Simulation summary

Mn3Fe3Ni4 (P4/mmm, #123), (1 1 0) surface, film thickness 6.9 Å by HISS => calculated bandgap energy 0.0 eV
CuBSSe (Cc, #9), (0 1 0) surface, film thickness 3.6 Å by HSE06 => calculated bandgap energy 2.8 eV